Calculated properties

Crystal & Symmetry & Functional & Colour CIELAB (L*) & Colour CIELAB (a*) & Colour CIELAB (b*) & Colour CIELAB (C*) \\
\hline
Hf4CuC3 & P63/mmc, hexagonal & DFT-r2SCAN & 74 & -1 & 2 & 2 \\